Simulation summary

Compound  Case  Theory  ΔE<sub>mix</sub> vs. isostructural 2D Pt<sub>2</sub>SSe<sub>3</sub> and 2D Sn<sub>2</sub>SSe<sub>3</sub> [meV atom⁻¹]
PtSn<sub>3</sub>S<sub>2</sub>Se<sub>6</sub>  two-dimensional crystal  r2SCAN meta-GGA  -8.288